| crystal | symmetry | case | theory | net moment [μB per atom] |
|---|---|---|---|---|
| (101) Au3Mg2Ti surface | P4/mmm, #123 | 12.1 Å film | r²SCAN+D3(BJ)-ATM | 0.20 |